Calculated properties

surface reaction NHNH_ads → NHN_ads + H_ads on single-crystal Ru(0001) by harmonic transition-state theory on RPBE//rev-vdW-DF2 => log10 of the forward rate constant in s⁻¹ (200 °C) 4.1, log10 of the forward rate constant in s⁻¹ (300 °C) 5.8, log10 of the forward rate constant in s⁻¹ (400 °C) 6.9, log10 of the backward rate constant in s⁻¹ (300 °C, per site at unit coverages) 2.7, log10 of the reaction probability per collision from the gas (300 °C) 0.0
aqueous Si-O scission with OH⁻ as the etching species (Si(OH)F2-OSiH3 cluster for SiO2), with 3 extra explicit water molecules and 1 M etchant, via an associative route other than the lowest route identified by ωB97M-V/C-PCM//B3LYP-D4 (remark: this method missed its lab check) => Gibbs energy barrier at 25 °C (largest rise from the reactants or any minimum reached first) 56.4 kJ/mol
AlN (P6_3mc, hexagonal), substitutional Ca solute on the Al site at the (0001) growth fault (I1), in the q = -1 charge state by PBEsol on r2SCAN geometries (remark: not checked against measurements) => segregation energy (on the site nearest the fault plane, negative if bound, from the side of the polar fault on which the guest's energy is lower) 0.145 eV, segregation energy (on the lowest site near the fault, negative if bound, from the side of the polar fault on which the guest's energy is lower) 0.013 eV
gas-phase reaction VCl3(NMe2) → VCl3 + NMe2 by a collision-limit estimate on ωB97M-V//PBE0-D3(BJ) (remark: not checked against measurements; unsure, as CCSD(T) disagrees) => log10 of an upper bound on the high-pressure rate constant in s⁻¹ (200 °C) -7.8, log10 of an upper bound on the high-pressure rate constant in s⁻¹ (300 °C) -3.1, log10 of an upper bound on the high-pressure rate constant in s⁻¹ (400 °C) 0.2
phosphosilicate glass (PSG) with P:Si = 1:8 (Si32P4O74 model), one Xe atom, at rest in the deepest energy well of a single cell, centered 2.72 Å from the closest atom of the undisturbed matrix, with a closest contact of 2.98 Å between Xe and O by r2SCAN+rVV10 (remark: the glass is a bond-switching model) => Bader charge of Xe 0.05 e, largest displacement of an atom of the glass 0.34 Å, strain energy of the glass 0.22 eV
(11-23)[1-100] symmetric tilt grain boundary in AlB2-type TiB2 by PBEsol (remark: not checked against measurements) => grain boundary energy 3.278 J/m²
zinc-blende BP (F-43m, cubic), F_P defect, charge q = 0, with off-site relaxation of F, n_def = 1×10²⁰ cm⁻³ by PBEsol (partly with r2SCAN force constants) + T-matrix and Boltzmann transport (remark: the same calculation in r2SCAN missed its lab check; from a small supercell, whose images affect the defect strongly) => lattice thermal conductivity at 300 K (with only the defect's mass change) 424 W/(m K), lattice thermal conductivity at 300 K (with only the defect's force-constant change) 131 W/(m K)
Mo(110), with half a layer of O in threefold hollows (2×1), surface Mo atom (bonded to O and 10 Mo, and to O of the adsorbate; 1.1 Å below the adsorbate-free surface's top heavy atom) beside intact adsorbed MeSO3H, coverage 0.89 per nm² by RPBE ΔSCF on r2SCAN+rVV10 geometries (remark: its lab check passed, but had no case like this; at best metastable, as a reacted form is lower) => core-level Mo 3d5/2 binding energy (from the Fermi level, calibrated to one measured line) 228.15 eV, core-level Mo 3d5/2 binding-energy shift (relative to the substrate's own line) 0.25 eV
pristine Ir(111), N atom (in C2H6NSi; bonded to 2 C and Si) of reacted SiH3(NMe2) (split into C2H6NSi (on Ir) and 3 × H (on Ir)), adsorbed at an areal density of 0.98/nm² by r2SCAN on r2SCAN+rVV10 geometries (remark: other products may be lower) => Bader charge of N (ground state) -1.59 e, Bader charge of N (with the core hole, counting its charge) -1.35 e, adsorbate's gain of Bader electrons with the core hole (which overstates the charge transfer) 0.70
gaseous HfF2(NMe2)2, name: bis(dimethylamido)difluorohafnium by binary-encounter-Bethe (BEB) theory on Hartree-Fock orbitals with an ωB97M-V threshold (remark: not checked against measurements; Hartree-Fock's electronic state may differ from DFT's) => peak total electron-impact ionization cross section 20.0 Å², electron energy at the peak of the ionization cross section 86 eV
alpha-quartz SiO2 (P3_221, trigonal), C_O–Na_i complex, C1 geometry, q = -1 by r2SCAN => mean distance from C to 3 Si neighbours (for the defect's C) 1.750 Å, net spin moment 0 μB
CoTaB2 (Pnma, orthorhombic), r²SCAN meta-GGA geometry, axes labelled c, a, b from longest to shortest by r2SCAN => ballistic conductance per area (across the (111) plane) 0.259 ×10¹⁵ S/m²